Computed values

At the GGA-PBE level, silica (P6_222, #180) shows an energy relative to the C2221 structure of 9.43 meV/atom.